First-principles data

- gas-phase dissociation Nb(NtBu)Br → Nb(NtBu) + Br: PBE0-D3(BJ)//ωB97X-D3(BJ) (remark: not checked against measurements) bond dissociation energy D_0 4.04 eV
- the gas-phase dissociation MoH2Cl → MoH2 + Cl: r2SCAN-D4//ωB97X-D3(BJ) (remark: not checked against measurements) bond dissociation energy D_0 4.01 eV
- the gas-phase dissociation ReBr5 → ReBr4 + Br: r2SCAN-D4//ωB97X-D3(BJ) (remark: not checked against measurements) bond dissociation energy D_0 2.27 eV
- gas-phase dissociation ZnH(iPr) → Zn(iPr) + H: ωB97M-V//ωB97X-D3(BJ) (remark: not checked against measurements) bond dissociation energy D_0 3.28 eV
- the gas-phase dissociation Se(NMe2)(OH) → Se(OH) + NMe2: B2GP-PLYP-D3(BJ)//ωB97X-D3(BJ) (remark: not checked against measurements) bond dissociation energy D_0 2.25 eV
- RuO<sub>2</sub>I → RuOI + O (gas phase): r2SCAN-D4//ωB97X-D3(BJ) (remark: not checked against measurements; a ground state's spin is unsure) bond dissociation energy D_0 5.38 eV
- gas-phase dissociation NbO(OMe) → NbO + OCH3: ωB97M-V//ωB97X-D3(BJ) (remark: not checked against measurements) bond dissociation energy D_0 4.17 eV
- gas-phase dissociation Mo(EtCp)(CO)2(NO) → Mo(CO)2(NO) + EtCp: B2GP-PLYP-D3(BJ)//ωB97X-D3(BJ) (remark: not checked against measurements; the double hybrid and the other functionals disagree; spin-contaminated) bond dissociation energy D_0 6.08 eV
- gas-phase dissociation SiCpMe → SiCp + CH3: CCSD(T)//ωB97X-D3(BJ) (remark: not checked against measurements) bond dissociation energy D_0 2.95 eV
- loss of one Sn atom from Sn(OH) to give OH in the gas phase: PBE0-D3(BJ)//ωB97X-D3(BJ) (remark: not checked against measurements; an atom's spin-orbit lowering may be too small) bond dissociation energy D_0 3.63 eV
- the gas-phase dissociation FeOBr → FeO + Br: CCSD(T)//ωB97X-D3(BJ) (remark: not checked against measurements; some of this molecule's thresholds have a large triples correction) bond dissociation energy D_0 3.60 eV
- the gas-phase dissociation SiOF(OH) → SiOF + OH: B2GP-PLYP-D3(BJ)//ωB97X-D3(BJ) (remark: not checked against measurements) bond dissociation energy D_0 5.28 eV
- TiCl(OH)<sub>3</sub> → Ti(OH)<sub>3</sub> + Cl (gas phase): B2GP-PLYP-D3(BJ)//ωB97X-D3(BJ) (remark: not checked against measurements) bond dissociation energy D_0 4.25 eV
- gas-phase dissociation TeCl(OiPr) → Te(OiPr) + Cl: r2SCAN-D4//ωB97X-D3(BJ) (remark: not checked against measurements) bond dissociation energy D_0 2.76 eV
- gas-phase dissociation Co(C2Me2)(CO)(NO) → Co(CO)(NO) + MeC≡CMe, C2Me2: 2-butyne: r2SCAN-D4//ωB97X-D3(BJ) (remark: not checked against measurements) bond dissociation energy D_0 2.18 eV
- the gas-phase dissociation Ir(hfac)(C2H4)2 → Ir(C2H4)2 + hfac, hfac: hexafluoroacetylacetonato: r2SCAN-D4//ωB97X-D3(BJ) (remark: not checked against measurements) bond dissociation energy D_0 4.14 eV